* 21R-CSi: PBEsol ρ 3.216 g/cm^3, average distance from each atom to its closest neighbor 1.886 Å, a-axis lattice constant 3.081 Å, unit cell dimension c 52.90 Å, minimum nearest-neighbour distance for Si 1.886 Å; vs observed: a = 3.08, c = 52.89 Å (21R); CSi (α (2H), P63mc): density = 3.18 g/cm³ (single crystal, whiskers)
* Bi2TiFeO6 [Amm2]: RPBE net magnetization 0.40 μ_B/atom
* zirconium niobium vanadium nitride ZrNb2V3N6 [P3m1], uniaxial strain ε = +2% along [0001]: LAK computed energy band gap 0.00 eV
* titanium oxide TiO2 [P42/nmc], under 16 GPa pressure: PBEsol effective mass of electrons 0.63 m₀; vs observed: TiO2 (anatase, I41/amd) at ambient pressure: electron mass = 1 m_e (approximate)
* In2AsSb [P-4m2]: PBE ρ 6.823 g/cm^3, average distance from each atom to its closest neighbor 2.941 Å, a-axis lattice constant 5.716 Å, unit cell dimension c 3.175 Å, average of the 4 shortest interatomic distances from the As site 2.902 Å
* hafnium tin oxide HfSnO4 [P-4m2]: PBEsol a-axis lattice constant 3.559 Å, unit cell dimension c 5.313 Å, ρ 8.911 g/cm^3, average distance from each atom to its closest neighbor 2.036 Å, shortest O–neighbor distance in the first coordination shell 2.026 Å, maximum first-shell O–neighbour separation r_max 2.046 Å
* Ti5FeSn2 intermetallic [Amm2], under 15 GPa pressure: r2SCAN net magnetization 0.13 μ_B/atom
* C8Si7Ta [P3m1]: PET-OMat-S (machine-learned potential) frequency of the lowest Γ-point optical mode (negative values denote imaginary frequencies) 58.74 1/cm
* NaCl-type AsSc: r2SCAN electronic density of states at the Fermi level N(EF) 0.108 states/eV per atom, Voigt–Reuss–Hill shear modulus 61.75 GPa, VRH Young's modulus 151.4 GPa, c11 205.3 GPa, c12 35.50 GPa, c44 49.78 GPa
* KBi4O6I [P6/mmm]: PBEsol effective mass of electrons 0.33 m₀
* silver thorium copper sulfide AgThCuS3 [Cmcm]: r2SCAN ρ 6.500 g/cm^3, average distance from each atom to its closest neighbor 2.494 Å, a-axis lattice constant 4.009 Å, unit cell dimension b 11.96 Å, unit cell dimension c 10.64 Å, average of the 6 shortest interatomic distances from the Ag site 2.924 Å
* Cl3K6N [Fm-3m]: PBEsol frequency of the lowest Γ-point optical mode (negative values denote imaginary frequencies) -65.17 1/cm
* vanadium chromium oxide VCr3O6 [R3]: PBE+U net magnetization 0.10 μ_B/atom
* copper aluminum gallium oxide Cu2AlGaO4 [P312]: PBE+D4 effective mass of electrons 0.55 m₀
* AuB2C2Li [P-3m1]: r2SCAN cell volume per atom 10.9 Å³/atom
* indium molybdenum oxide In2MoO6 [P42/mnm]: WC cell volume per atom 12.3 Å³/atom